Calculated properties

- TlMnZrF7 (No. 63): PBE+U net moment 0.50 μB per atom
- CaPt2Cd (No. 225): PET-OMat-S (machine-learned potential) volume 19.4 Å³ per atom
- Tb3FeAlS7 (No. 173): GGA-PBE energy of formation -1.85 eV per atom
- PbTiO3 (No. 38): GGA-PBEsol (remark: doubtful) shortest distance from Pb to another atom 2.456 Å
- GeSi3C3Sn (No. 156), at a pressure of 6 GPa: r²SCAN volume 13.5 Å³ per atom
- rutile (TiO2): HSEsol theoretical band gap 3.28 eV [observed: band gap 3.0 eV (rutile, direct)]
- Cs2PdAgF6 (No. 225): rev-vdW-DF2 (remark: doubtful: it includes the strain energy of another functional's geometry) energy of formation -2.03 eV per atom
- La4HfZr2O12 (No. 148), +1% [11-20] uniaxial strain: GGA-PBEsol volume 13.5 Å³ per atom
- SnCoH3 (No. 63): MACE-MPA-0 (machine-learned potential) (remark: without LO-TO splitting) top optical phonon 2455 cm⁻¹
- CdSSe4 (Pmn21): PBEsol+D3 theoretical band gap 0.66 eV
- WHfCN (No. 123): SevenNet-l3i5 (machine-learned potential) elastic constant C44 48.45 GPa, Poisson's ratio (Hill average) 0.353, longitudinal speed of sound in a polycrystal 5.263 km/s, transverse speed of sound in a polycrystal 2.506 km/s, elastic Debye temperature 372.7 K
- CdInAlO4 (No. 160), -0.5% [0001] uniaxial strain: GGA-PBEsol theoretical smallest direct gap 1.141 eV
- IrRh (No. 47), -0.5% [001] uniaxial strain: GGA-PBE volume 14.2 Å³ per atom
- BaAl2SnO6 (I-42m): GGA-PBEsol density 6.149 g/cm³, mean distance to the nearest neighbour 2.023 Å, lattice constant a 5.399 Å, lattice constant c 7.522 Å, mean distance from the Sn site to its 4 nearest neighbours 2.109 Å
- PdSe2 (Pa-3), at 3 GPa: PET-MAD-S 1.6 (machine-learned potential) enthalpy relative to the octahedral (1T) structure 24.53 meV/atom
- Sn8STe7 (Pmmm): GGA-PBEsol volume 30.2 Å³ per atom